{"formula": "amorphous HfO₂ surface with an OH density of 6.7 nm⁻²", "case": "reaction O-H* + HfCp2Me2 → O-Hf(C5H5)Me2* + CpH (HfCp2Me2 = bis(cyclopentadienyl)dimethylhafnium) at a full inhibitor layer of bis(dimethylamino)dimethylsilane (bound by SiMe2(NMe2)2 + H* → SiC4H12N* + C2H7N; 1.7 per nm²), less one molecule per cell,, in-plane cell area 1.19 nm²", "xc": "ωB97M-V//r2SCAN+rVV10", "remark": "not checked against measurements; includes a rearrangement of the surface; one patch of a glass that a learned potential made", "reaction energy (from the separated reactants to the adsorbed products) [eV]": -0.85}
{"formula": "cubic strontium titanate", "case": "cobalt substitutional on titanium, best-case growth conditions for incorporation, μ_Co = -1.92 eV and μ_Ti = -8.87 eV with the elemental standard states as zero", "xc": "r2SCAN with HSE06 band edges", "remark": "the defect may not keep this charge in a larger cell; not checked against measurements", "formation energy with Fermi level at valence band top (charge +3) [eV]": -0.74}
{"formula": "Rh/Rh(110), single adatom", "xc": "PBEsol", "remark": "functionals disagree on its spin", "distance to the nearest Rh atom (at its lowest site) [Å]": 2.51, "height above the clean surface's outermost atom (at its lowest site) [Å]": 1.24, "Bader charge (at its lowest site) [e]": -0.07, "magnitude of its Hirshfeld spin moment (at its lowest site) [μB]": 0.00}
{"formula": "bare Ta(110)", "case": "ordered monolayer of the phosphonic acid C18H39O3P (R-PO(OH)2 → RPO3H* + ½ H2, R = octadecyl), 4.35 molecules per nm², 1 per cell", "xc": "rev-vdW-DF2", "number of gauche bonds in the tails [per cell]": 0, "mean number of bonds to the surface [per molecule]": 2, "mean bond length from the molecule's O to the surface's Ta [Å]": 2.13}
{"formula": "silver", "sg": "Fm3̄m, no. 225", "case": "Hf substituting for Ag at the unstable stacking fault for 1/6[112̄] slip on (111)", "xc": "PBEsol on r2SCAN geometries", "remark": "not checked against measurements", "segregation energy (on the site nearest the fault plane, negative if bound) [eV]": 0.016, "segregation energy (on the lowest site near the fault, negative if bound) [eV]": 0.004}
{"formula": "substitutional N on the O site in amorphous Ga-Zn-O (Ga:Zn = 5:1)", "case": "at an O position whose bonds measured 1.80 and 1.83 Å to Ga and 2.03 Å to Zn before the defect was introduced", "xc": "HISS", "remark": "a learned potential made the glass; not checked against measurements, and a related check on crystals missed; a single hole may be bound too weakly; one site in one model", "transition level below conduction band (+1/0) [eV]": 1.99, "transition level below conduction band (0/-1) [eV]": 1.73, "transition level above valence band (+1/0) [eV]": 2.46, "transition level above valence band (0/-1) [eV]": 2.72}
{"formula": "amorphous SiO₂ containing one OH for every six silicon atoms (simulated as Si₃₆O₇₅H₆)", "case": "one HCl molecule, diffusion bottleneck of a single cell, in an Si7O7 ring, centered 2 Å from the closest atom of the guest-free glass, closest contact d(H–O) = 1.82 Å", "xc": "r2SCAN+rVV10", "remark": "not checked against measurements; the glass is a bond-switching model; a lower path may be missing", "barrier to permeation (highest point of the easiest path through the glass, relative to the free gas) [eV]": 1.45, "barrier to diffusion (highest point of the easiest path through the glass, relative to the lowest site) [eV]": 1.96, "zero-point correction to the barrier to permeation [eV]": 0.07}
{"formula": "the reaction SiN(CH3)2* + H* → HN(CH3)2* + Si* on Si-terminated C54-TiSi2(111)", "xc": "rev-vdW-DF2", "remark": "this method missed its lab check; the saddle is only one stage's, and another may be higher; DFT didn't follow the whole path", "activation barrier from the separately adsorbed reactants [eV]": 1.07}
{"formula": "hydroxylated monoclinic-phase ZrO₂ (1̄11), bridging OH site density 4.5 per nm²", "case": "reaction OH* + aniline → NHPh* + H2O (surface group's replacement), in-plane supercell area 1.33 nm²", "xc": "HSE06-D3(BJ)//r2SCAN+rVV10", "remark": "not checked against measurements; the product isn't quite the equation's", "reaction energy (from the separated reactants to the separated products) [eV]": -0.19, "reaction energy (from the separated reactants to the adsorbed products, before desorption) [eV]": -1.41, "desorption energy of the gaseous product [eV]": 1.22}
{"formula": "amorphous HfAl₂O₅ network", "case": "reaction Al-O + H2O → Al-OH + H-O of one molecule with one Al-O bond, for cleavage of an individual 1.71 Å Al–O bond chosen for a low-lying transition state, target Al bearing 4 O, departing O shared by 2 Al and 1 Hf at 123° and 128° to that bond", "xc": "r2SCAN+rVV10", "remark": "this method missed its lab check on reaction energies; a learned potential made the glass; other bonds change too; the search is unsure in glasses with a metal; the attacked bond doesn't fully break", "reaction energy (from the free gas and the empty glass, negative if favourable) [eV]": -0.04}
{"formula": "gaseous La(SMe)3⁻", "case": "doublet, anion of: tris(methanethiolato)lanthanum", "xc": "ωB97X-D3(BJ)", "La-S distance (center to ligand) [Å]": 2.731, "smallest S-La-S angle [degrees]": 114, "largest S-La-S angle [degrees]": 115}
{"formula": "La₃Sn₇", "sg": "Cmmm, no. 65", "case": "crystal structure from r2SCAN, cell edges a, c, b in order of increasing length", "xc": "HSE06", "ballistic conductance per area (across the (001) plane) [×10¹⁵ S/m²]": 0.310, "ballistic conductance per area (across the (100) plane) [×10¹⁵ S/m²]": 0.351, "ballistic conductance per area (across the (010) plane) [×10¹⁵ S/m²]": 0.251, "ballistic conductance per area (across the (110) plane) [×10¹⁵ S/m²]": 0.350, "ballistic conductance per area (across the (101) plane) [×10¹⁵ S/m²]": 0.321, "ballistic conductance per area (across the (011) plane) [×10¹⁵ S/m²]": 0.311}